Calculations on the gas-phase insertion reaction of SiCl$_{2}$ with Sn(CH$_{3}$)$_{4}$ giving Sn(SiCl$_{2}$CH$_{3}$)(CH$_{3}$)$_{3}$ with transition-state theory with Eckart tunneling on PBE0-D3(BJ)//ωB97X-D3(BJ) (remark: the same calculation in ωB97M-V missed its lab check on rates; may be far slower at low pressure) yield a log10 of the rate constant in cm³ molecule⁻¹ s⁻¹ (100 °C, high-pressure limit) of -19.7, a log10 of the rate constant in cm³ molecule⁻¹ s⁻¹ (200 °C, high-pressure limit) of -18.6, a log10 of the rate constant in cm³ molecule⁻¹ s⁻¹ (300 °C, high-pressure limit) of -17.9 and a log10 of the rate constant in cm³ molecule⁻¹ s⁻¹ (400 °C, high-pressure limit) of -17.3.
Calculations on the gas-phase reaction BBr$_{2}$F + HF → BBrF$_{2}$ + HBr with transition-state theory with Eckart tunneling on PBE0-D3(BJ)//ωB97X-D3(BJ) (remark: the same calculation in ωB97M-V missed its lab check on rates) yield a log10 of the rate constant in cm³ molecule⁻¹ s⁻¹ (100 °C, high-pressure limit) of -18.5, a log10 of the rate constant in cm³ molecule⁻¹ s⁻¹ (200 °C, high-pressure limit) of -17.4, a log10 of the rate constant in cm³ molecule⁻¹ s⁻¹ (300 °C, high-pressure limit) of -16.6 and a log10 of the rate constant in cm³ molecule⁻¹ s⁻¹ (400 °C, high-pressure limit) of -16.0.
With transition-state theory with Eckart tunneling on PBE0-D3(BJ)//ωB97X-D3(BJ), we obtain for the gas-phase reaction SiH(CH$_{3}$)$_{3}$ + CH$_{3}$CH$_{2}$OH → Si(CH$_{3}$)$_{3}$(OCH$_{2}$CH$_{3}$) + H$_{2}$ (remark: the same calculation in ωB97M-V missed its lab check on rates) a log10 of the rate constant in cm³ molecule⁻¹ s⁻¹ (100 °C, high-pressure limit) of -33.3, a log10 of the rate constant in cm³ molecule⁻¹ s⁻¹ (200 °C, high-pressure limit) of -29.3, a log10 of the rate constant in cm³ molecule⁻¹ s⁻¹ (300 °C, high-pressure limit) of -26.8 and a log10 of the rate constant in cm³ molecule⁻¹ s⁻¹ (400 °C, high-pressure limit) of -24.9.
Calculations on the gas-phase reaction In(CH$_{3}$)$_{2}$F + HF → In(CH$_{3}$)F$_{2}$ + CH$_{4}$ with transition-state theory with Eckart tunneling on PBE0-D3(BJ)//ωB97X-D3(BJ) (remark: the same calculation in ωB97M-V missed its lab check on rates) yield a log10 of the rate constant in cm³ molecule⁻¹ s⁻¹ (100 °C, high-pressure limit) of -16.5, a log10 of the rate constant in cm³ molecule⁻¹ s⁻¹ (200 °C, high-pressure limit) of -15.7, a log10 of the rate constant in cm³ molecule⁻¹ s⁻¹ (300 °C, high-pressure limit) of -15.2 and a log10 of the rate constant in cm³ molecule⁻¹ s⁻¹ (400 °C, high-pressure limit) of -14.8.
Calculations on the gas-phase protolysis Ni(acac)2 + HI → Ni(acac)I + Hacac (Hacac: acetylacetone (enol), acac: acetylacetonate) with transition-state theory with Eckart tunneling on r2SCAN-D4//ωB97X-D3(BJ) (ωB97X-V for some structures) (remark: the same calculation in ωB97M-V missed its lab check on rates; a ground state's spin is unsure; overstated, as the saddle lies below the reactants) yield a log10 of the rate constant in cm³ molecule⁻¹ s⁻¹ (100 °C, high-pressure limit) of -10.3, a log10 of the rate constant in cm³ molecule⁻¹ s⁻¹ (200 °C, high-pressure limit) of -10.8, a log10 of the rate constant in cm³ molecule⁻¹ s⁻¹ (300 °C, high-pressure limit) of -11.2 and a log10 of the rate constant in cm³ molecule⁻¹ s⁻¹ (400 °C, high-pressure limit) of -11.5.
With transition-state theory with Eckart tunneling on CCSD(T)//ωB97X-D3(BJ), we obtain for the gas-phase reaction WOF$_{3}$I + HI → WOF$_{2}$I$_{2}$ + HF (remark: the same calculation in ωB97M-V missed its lab check on rates; its basis overbinds saddles with such heavy atoms, so the barrier is probably too low) a log10 of the rate constant in cm³ molecule⁻¹ s⁻¹ (100 °C, high-pressure limit) of -20.5, a log10 of the rate constant in cm³ molecule⁻¹ s⁻¹ (200 °C, high-pressure limit) of -19.2, a log10 of the rate constant in cm³ molecule⁻¹ s⁻¹ (300 °C, high-pressure limit) of -18.2 and a log10 of the rate constant in cm³ molecule⁻¹ s⁻¹ (400 °C, high-pressure limit) of -17.6.
With transition-state theory with Eckart tunneling on ωB97M-V//ωB97X-D3(BJ), we obtain for the gas-phase reaction MoH2Cp2 + cyclo[CH2SiH2CH2SiH2] → MoH(CH2SiH2CH2SiH3)Cp2 (second reactant: a molecular model of a carbosilane ring of two Si; surface modeled: a low-k organosilicate) (remark: not checked against measurements) a log10 of the rate constant in cm³ molecule⁻¹ s⁻¹ (100 °C, high-pressure limit) of -49.4, a log10 of the rate constant in cm³ molecule⁻¹ s⁻¹ (200 °C, high-pressure limit) of -42.0, a log10 of the rate constant in cm³ molecule⁻¹ s⁻¹ (300 °C, high-pressure limit) of -37.2 and a log10 of the rate constant in cm³ molecule⁻¹ s⁻¹ (400 °C, high-pressure limit) of -33.7.
Calculations on the bimolecular gas-phase exchange AlH(CH$_{3}$)$_{2}$ + SiH$_{4}$ → AlH$_{2}$(CH$_{3}$) + SiH$_{3}$CH$_{3}$ with transition-state theory with Eckart tunneling on PBE0-D3(BJ)//ωB97X-D3(BJ) (remark: not checked against measurements) yield a log10 of the rate constant in cm³ molecule⁻¹ s⁻¹ (100 °C, high-pressure limit) of -25.3, a log10 of the rate constant in cm³ molecule⁻¹ s⁻¹ (200 °C, high-pressure limit) of -22.8, a log10 of the rate constant in cm³ molecule⁻¹ s⁻¹ (300 °C, high-pressure limit) of -21.2 and a log10 of the rate constant in cm³ molecule⁻¹ s⁻¹ (400 °C, high-pressure limit) of -20.0.
Calculations on the gas-phase reaction Hf(N(CH3)2)3Cp + Si(NH2)4 → Hf(N(CH3)2)3(NH2) + Si(NH2)3(cyclo[CHCHCHCHCH]) (second reactant: a molecular model of an amino group; surface modeled: silicon nitride) with transition-state theory with Eckart tunneling on ωB97M-V//ωB97X-D3(BJ) (remark: not checked against measurements; another of the model's groups binds in the highest saddle, which may lie too low) yield a log10 of the rate constant in cm³ molecule⁻¹ s⁻¹ (100 °C, high-pressure limit) of -29.2, a log10 of the rate constant in cm³ molecule⁻¹ s⁻¹ (200 °C, high-pressure limit) of -26.7, a log10 of the rate constant in cm³ molecule⁻¹ s⁻¹ (300 °C, high-pressure limit) of -25.1 and a log10 of the rate constant in cm³ molecule⁻¹ s⁻¹ (400 °C, high-pressure limit) of -24.0.
Calculations on the gas-phase reaction HfCp2Cl2 + cyclo[OSiH2OSiH2OSiH2] → Hf(OSiH2OSiH2OSiH2(cyclo[CHCHCHCHCH]))CpCl2 (second reactant: a molecular model of a siloxane ring of three Si; surface modeled: silica) with transition-state theory with Eckart tunneling on PBE0-D3(BJ)//ωB97X-D3(BJ) (remark: not checked against measurements; another of the model's groups binds in the highest saddle, which may lie too low) yield a log10 of the rate constant in cm³ molecule⁻¹ s⁻¹ (100 °C, high-pressure limit) of -36.5, a log10 of the rate constant in cm³ molecule⁻¹ s⁻¹ (200 °C, high-pressure limit) of -32.2, a log10 of the rate constant in cm³ molecule⁻¹ s⁻¹ (300 °C, high-pressure limit) of -29.4 and a log10 of the rate constant in cm³ molecule⁻¹ s⁻¹ (400 °C, high-pressure limit) of -27.3.
Calculations on the bimolecular gas-phase exchange SnCl$_{4}$ + Ga(CH$_{3}$)$_{3}$ → Sn(CH$_{3}$)Cl$_{3}$ + Ga(CH$_{3}$)$_{2}$Cl with transition-state theory with Eckart tunneling on ωB97M-V//ωB97X-D3(BJ) (remark: not checked against measurements) yield a log10 of the rate constant in cm³ molecule⁻¹ s⁻¹ (100 °C, high-pressure limit) of -17.7, a log10 of the rate constant in cm³ molecule⁻¹ s⁻¹ (200 °C, high-pressure limit) of -17.1, a log10 of the rate constant in cm³ molecule⁻¹ s⁻¹ (300 °C, high-pressure limit) of -16.7 and a log10 of the rate constant in cm³ molecule⁻¹ s⁻¹ (400 °C, high-pressure limit) of -16.3.
Calculations on the gas-phase reaction ReCl$_{5}$ + CH$_{3}$OH → Re(CH$_{3}$O)Cl$_{4}$ + HCl with transition-state theory with Eckart tunneling on ωB97M-V//ωB97X-D3(BJ) (remark: this method missed its lab check on rates; strong spin-orbit coupling is left out) yield a log10 of the rate constant in cm³ molecule⁻¹ s⁻¹ (100 °C, high-pressure limit) of -14.4, a log10 of the rate constant in cm³ molecule⁻¹ s⁻¹ (200 °C, high-pressure limit) of -14.3, a log10 of the rate constant in cm³ molecule⁻¹ s⁻¹ (300 °C, high-pressure limit) of -14.2 and a log10 of the rate constant in cm³ molecule⁻¹ s⁻¹ (400 °C, high-pressure limit) of -14.1.
With transition-state theory with Eckart tunneling on ωB97M-V//ωB97X-D3(BJ), we obtain for the ligand-exchange reaction Ir(acac)(CO)$_{2}$ + GeH$_{4}$ → IrH(CO)$_{2}$ + GeH$_{3}$OC(CH$_{3}$)(CHC(CH$_{3}$)(O)) in the gas phase (acac: acetylacetonate) (remark: not checked against measurements) a log10 of the rate constant in cm³ molecule⁻¹ s⁻¹ (100 °C, high-pressure limit) of -34.4, a log10 of the rate constant in cm³ molecule⁻¹ s⁻¹ (200 °C, high-pressure limit) of -28.5, a log10 of the rate constant in cm³ molecule⁻¹ s⁻¹ (300 °C, high-pressure limit) of -25.5 and a log10 of the rate constant in cm³ molecule⁻¹ s⁻¹ (400 °C, high-pressure limit) of -23.6.
With transition-state theory with Eckart tunneling on PBE0-D3(BJ)//ωB97X-D3(BJ), we obtain for the gas-phase ligand exchange SiBr4 + Al(C2H5)3 → SiBr3CH2CH3 + Al(C2H5)2Br (remark: not checked against measurements) a log10 of the rate constant in cm³ molecule⁻¹ s⁻¹ (100 °C, high-pressure limit) of -25.6, a log10 of the rate constant in cm³ molecule⁻¹ s⁻¹ (200 °C, high-pressure limit) of -23.6, a log10 of the rate constant in cm³ molecule⁻¹ s⁻¹ (300 °C, high-pressure limit) of -22.2 and a log10 of the rate constant in cm³ molecule⁻¹ s⁻¹ (400 °C, high-pressure limit) of -21.2.
With transition-state theory with Eckart tunneling on ωB97M-V//ωB97X-D3(BJ), we obtain for the addition reaction OsO$_{4}$ + HBr → OsO$_{3}$(OH)Br in the gas phase (remark: not checked against measurements; may be far slower at low pressure) a log10 of the rate constant in cm³ molecule⁻¹ s⁻¹ (100 °C, high-pressure limit) of -24.8, a log10 of the rate constant in cm³ molecule⁻¹ s⁻¹ (200 °C, high-pressure limit) of -22.2, a log10 of the rate constant in cm³ molecule⁻¹ s⁻¹ (300 °C, high-pressure limit) of -20.5 and a log10 of the rate constant in cm³ molecule⁻¹ s⁻¹ (400 °C, high-pressure limit) of -19.2.
With transition-state theory with Eckart tunneling on ωB97M-V//ωB97X-D3(BJ), we obtain for the gas-phase reaction CuI + SiCl$_{3}$ → Cu + SiCl$_{3}$I (remark: not checked against measurements; overstated, as the saddle lies below the reactants) a log10 of the rate constant in cm³ molecule⁻¹ s⁻¹ (100 °C, high-pressure limit) of -10.7, a log10 of the rate constant in cm³ molecule⁻¹ s⁻¹ (200 °C, high-pressure limit) of -11.4, a log10 of the rate constant in cm³ molecule⁻¹ s⁻¹ (300 °C, high-pressure limit) of -11.9 and a log10 of the rate constant in cm³ molecule⁻¹ s⁻¹ (400 °C, high-pressure limit) of -12.3.
Calculations on the gas-phase reaction RuHCl$_{3}$ + H$_{2}$ → RuH$_{2}$Cl$_{2}$ + HCl with transition-state theory with Eckart tunneling on r2SCAN-D4//ωB97X-D3(BJ) (remark: the same calculation in ωB97M-V missed its lab check on rates; a ground state's spin is unsure; needs a change of spin, so may be far slower; a path in another spin may be far faster) yield a log10 of the rate constant in cm³ molecule⁻¹ s⁻¹ (100 °C, singlet path, high-pressure limit) of -20.1, a log10 of the rate constant in cm³ molecule⁻¹ s⁻¹ (200 °C, singlet path, high-pressure limit) of -18.2, a log10 of the rate constant in cm³ molecule⁻¹ s⁻¹ (300 °C, singlet path, high-pressure limit) of -16.9 and a log10 of the rate constant in cm³ molecule⁻¹ s⁻¹ (400 °C, singlet path, high-pressure limit) of -16.0.
With transition-state theory with Eckart tunneling on r2SCAN-D4//ωB97X-D3(BJ), we obtain for the gas-phase protolysis RhCp(CO)2 + CH3C(O)OH → Rh(CH3C(O)O)(CO)2 + CpH (remark: the same calculation in ωB97M-V missed its lab check on rates; part of the path wasn't followed, so the barrier may be higher) a log10 of the rate constant in cm³ molecule⁻¹ s⁻¹ (100 °C, high-pressure limit) of -24.2, a log10 of the rate constant in cm³ molecule⁻¹ s⁻¹ (200 °C, high-pressure limit) of -22.4, a log10 of the rate constant in cm³ molecule⁻¹ s⁻¹ (300 °C, high-pressure limit) of -21.2 and a log10 of the rate constant in cm³ molecule⁻¹ s⁻¹ (400 °C, high-pressure limit) of -20.2.
Calculations on the gas-phase ligand exchange Sn(N(CH3)2)4 + Zn(C2H5)2 → Sn(N(CH3)2)3(C2H5) + Zn(N(CH3)2)(C2H5) with transition-state theory with Eckart tunneling on ωB97M-V//ωB97X-D3(BJ) (remark: not checked against measurements; overstated, as the saddle lies below the reactants) yield a log10 of the rate constant in cm³ molecule⁻¹ s⁻¹ (100 °C, high-pressure limit) of -15.7, a log10 of the rate constant in cm³ molecule⁻¹ s⁻¹ (200 °C, high-pressure limit) of -15.8, a log10 of the rate constant in cm³ molecule⁻¹ s⁻¹ (300 °C, high-pressure limit) of -15.9 and a log10 of the rate constant in cm³ molecule⁻¹ s⁻¹ (400 °C, high-pressure limit) of -15.9.
Calculations on Rh(hfac)(CO)$_{2}$(g) + HI(g) → RhI(CO)$_{2}$(g) + Hhfac(g) (Hhfac: hexafluoroacetylacetone (enol), hfac: hexafluoroacetylacetonate) with transition-state theory with Eckart tunneling on PW6B95-D3(BJ)//ωB97X-D3(BJ) (remark: the same calculation in ωB97M-V missed its lab check on rates) yield a log10 of the rate constant in cm³ molecule⁻¹ s⁻¹ (100 °C, high-pressure limit) of -21.4, a log10 of the rate constant in cm³ molecule⁻¹ s⁻¹ (200 °C, high-pressure limit) of -19.5, a log10 of the rate constant in cm³ molecule⁻¹ s⁻¹ (300 °C, high-pressure limit) of -18.3 and a log10 of the rate constant in cm³ molecule⁻¹ s⁻¹ (400 °C, high-pressure limit) of -17.4.
Calculations on the gas-phase insertion reaction of SiF$_{2}$ with SiBr$_{4}$ giving SiBr$_{3}$SiBrF$_{2}$ with transition-state theory with Eckart tunneling on PBE0-D3(BJ)//ωB97X-D3(BJ) (remark: the same calculation in ωB97M-V missed its lab check on rates; may be far slower at low pressure) yield a log10 of the rate constant in cm³ molecule⁻¹ s⁻¹ (100 °C, high-pressure limit) of -20.3, a log10 of the rate constant in cm³ molecule⁻¹ s⁻¹ (200 °C, high-pressure limit) of -19.0, a log10 of the rate constant in cm³ molecule⁻¹ s⁻¹ (300 °C, high-pressure limit) of -18.2 and a log10 of the rate constant in cm³ molecule⁻¹ s⁻¹ (400 °C, high-pressure limit) of -17.6.
Calculations on the gas-phase insertion MoHCp(CO)3 + SiCl2 → Mo(SiHCl2)Cp(CO)3 with transition-state theory with Eckart tunneling on ωB97M-V//ωB97X-D3(BJ) (remark: this method missed its lab check on rates; may be far slower at low pressure) yield a log10 of the rate constant in cm³ molecule⁻¹ s⁻¹ (100 °C, high-pressure limit) of -22.6, a log10 of the rate constant in cm³ molecule⁻¹ s⁻¹ (200 °C, high-pressure limit) of -21.1, a log10 of the rate constant in cm³ molecule⁻¹ s⁻¹ (300 °C, high-pressure limit) of -20.2 and a log10 of the rate constant in cm³ molecule⁻¹ s⁻¹ (400 °C, high-pressure limit) of -19.5.
With transition-state theory with Eckart tunneling on r2SCAN-D4//ωB97X-D3(BJ), we obtain for the bimolecular gas-phase exchange IrCl(CO)$_{3}$ + Si$_{2}$H$_{6}$ → IrH(CO)$_{3}$ + SiH$_{3}$SiH$_{2}$Cl (remark: not checked against measurements) a log10 of the rate constant in cm³ molecule⁻¹ s⁻¹ (100 °C, high-pressure limit) of -19.7, a log10 of the rate constant in cm³ molecule⁻¹ s⁻¹ (200 °C, high-pressure limit) of -18.7, a log10 of the rate constant in cm³ molecule⁻¹ s⁻¹ (300 °C, high-pressure limit) of -18.1 and a log10 of the rate constant in cm³ molecule⁻¹ s⁻¹ (400 °C, high-pressure limit) of -17.6.
Calculations on the gas-phase oxidative addition Ir(Me-amd)(CO)2 + SiH2Cl2 → IrH(Me-amd)(SiHCl2)(CO)2 (Me-amd: N,N'-dimethylacetamidinate) with transition-state theory with Eckart tunneling on PW6B95-D3(BJ)//ωB97X-D3(BJ) (remark: the same calculation in ωB97M-V missed its lab check on rates; may be far slower at low pressure) yield a log10 of the rate constant in cm³ molecule⁻¹ s⁻¹ (100 °C, high-pressure limit) of -19.7, a log10 of the rate constant in cm³ molecule⁻¹ s⁻¹ (200 °C, high-pressure limit) of -18.8, a log10 of the rate constant in cm³ molecule⁻¹ s⁻¹ (300 °C, high-pressure limit) of -18.2 and a log10 of the rate constant in cm³ molecule⁻¹ s⁻¹ (400 °C, high-pressure limit) of -17.8.